As$_{4}$Ca$_{3}$Cu$_{2}$Ni$_{2}$ [P$\bar{3}$m1, no. 164], Hf$_\text{Ca}$ (next to 6 As and 6 Cu), 1 of 9 replaced
functional: HSE06 hybrid DFT
substitution energy: 1.32 eV

L12 Pt$_{3}$Sn(111) surface [Pm$\bar{3}$m, no. 221], 11.6 Å slab
functional: mTASK
electronic DOS in a window of about ±0.2 eV centered on the Fermi energy: 0.678 states/eV per atom

PtTeY$_{2}$(11$\bar{2}$0) surface [R$\bar{3}$m, no. 166], 8.2 Å slab
functional: r2SCAN meta-GGA
vacuum work function: 3.44 eV

CaPS$_{3}$ [C2/m, no. 12]
functional: rev-vdW-DF2
average interlayer spacing: 6.540 Å

Ag$_{3}$CuLa$_{4}$ [P4/mmm, no. 123]
functional: r2SCAN+SOC
electronic DOS in a window of about ±0.4 eV centered on the Fermi energy: 0.966 states/eV per atom

CrNb$_{5}$ [Cmmm, no. 65], neutral Vac$_\text{Cr}$, cell size N$_{atoms}$ = 24
functional: r2SCAN meta-GGA
average displacement of first-nearest-neighbor atoms away from the defect site: -0.056 Å
maximum change in position of a host atom: 0.095 Å

IrO2 [Pa-3], Cl substituting for O, 1 in 16
functional: DFT (PBEsol)
substitution energy: 3.04 eV

Ni3Sn [I4/mmm], (100) surface, 7.5 Å film
functional: DFT (PBEsol)
specific surface energy: 1.96 J m-2

CrGaMgS$_{4}$ [Imma, no. 74], Sb$_\text{S}$ (next to 1 Cr, 2 Ga and 1 Mg), 1 of 16 replaced
functional: PET-OMat-S (machine-learned potential)
substitution energy: 2.71 eV

GeTiV [I4/mmm, no. 139], neutral Ti$_\text{Ge}$, 30-atom cell, chemical potentials of the pure elements
functional: r2SCAN-L
remark: doubtful: it includes the strain energy of another functional's geometry
formation energy: 3.38 eV

SSe$_{2}$Te$_{2}$Zn$_{5}$(100) surface [I$\bar{4}$m2, no. 119], 6.1 Å slab
functional: HSE06 hybrid DFT
theoretical direct band gap: 2.346 eV

IrNi5Zn4 [P4/mmm], (101) surface, 5.2 Å film
functional: r2SCAN meta-GGA
remark: doubtful: the cells may differ in a second way, such as a distortion that only some of them made, so their differences needn't come from the stated change
electronic DOS in a window of about ±0.2 eV centered on the Fermi energy: 0.880 states/eV per atom

AgCuTi$_{2}$Zr$_{2}$ [P4mm, no. 99]
functional: DFT (PBEsol)
cell volume per atom: 17.7 Å3/atom

As$_{4}$Ga$_{4}$In$_{3}$P$_{3}$ [R3m, no. 160]
functional: DFT (PBEsol)
remark: doubtful: it relaxed to a cell whose proportions differ from the given one's by over 8%
theoretical HOMO-LUMO gap: 0.000 eV

O$_{4}$SiTi [P6$_{3}$mc, no. 186]
functional: DFT (PBEsol)
remark: doubtful: the cell and its end members may not have kept one structure
formation energy referenced to the P63/mmc phases of SiO$_{2}$ and TiO$_{2}$: -2.789 meV per atom

InPdPtY [P6$_{3}$mc, no. 186], neutral Vac$_\text{Pd}$, 32-atom cell, chemical potentials of the pure elements
functional: r2SCAN meta-GGA
formation energy: 1.47 eV

As$_{3}$Sc$_{4}$Se [Pm$\bar{3}$m, no. 221]
functional: MS2
electronic DOS in a window of about ±0.4 eV centered on the Fermi energy: 0.243 states/eV per atom

As$_{2}$BaPt$_{2}$ [I4/mmm, no. 139], neutral Vac$_\text{As}$ (4-fold site), cell size N$_{atoms}$ = 30
functional: r2SCAN meta-GGA
average displacement of first-nearest-neighbor atoms away from the defect site: 0.117 Å
maximum change in position of a host atom: 0.125 Å

Ti$_{2}$W(110) surface [I4/mmm, no. 139], 11.3 Å slab
functional: DFT (PBEsol)
specific surface energy: 2.31 J m-2

YNp3H8 [Pm-3m]
functional: DFT-LDA
net spin moment: 0.96 Bohr magnetons per atom

I$_{6}$In$_{2}$Zr [R$\bar{3}$, no. 148], two-dimensional (2D) nanosheet, 2 layers thick
functional: r2SCAN+rVV10
VBM depth below vacuum: 5.72 eV

CuMgY [Pbcm, no. 57], In$_\text{Mg}$, 1 of 8 replaced
functional: optB88-vdW
electronic DOS in a window of about ±0.4 eV centered on the Fermi energy: 0.697 states/eV per atom

Fe3Co2Ni7 [C2], (001) surface, 18.1 Å film
functional: BEEF-vdW
vacuum work function: 5.21 eV

Co$_{3}$Fe$_{2}$, film, in (0001) orientation,, ~10 Å slab cut parallel to the {111} planes of the cubic parent structure
functional: r2SCAN meta-GGA
remark: not the ground state
electronic DOS in a window of about ±0.2 eV centered on the Fermi energy: 0.937 states/eV per atom
spin polarisation near the Fermi level: -72.15 %
maximum spin magnetic moment on a single atom: 2.809 μ_B